Formula	Space group	Functional	Elastic shear modulus [GPa]	Young's modulus (Y) [GPa]	Poisson's coefficient ν	ρ_calc [g/cm^3]	Bulk modulus B [GPa]	Universal elastic anisotropy index
YIr2Si	I41/amd	r2SCAN meta-GGA	73.0	194	0.33	11.7	188	0.29